1. ordered Ag4Al1.5Ga1.5 in Pm, No. 6, Pm atomic arrangement with 42% mixed pairs: PBEsol E_form -0.05 eV atom⁻¹
2. AgMn2GaTe4 in I-42m, No. 121: PBEsol (remark: not the ground state) E_form -0.06 eV atom⁻¹
3. In2Al6As7Bi in P3m1, No. 156: HSE06 (remark: doubtful: it includes the strain energy of another functional's geometry) E_form -0.45 eV atom⁻¹
4. ordered Mg0.25Cd0.5Hg0.25Se in P3m1, No. 156: PET-OMat-S (machine-learned potential) E_form -0.67 eV atom⁻¹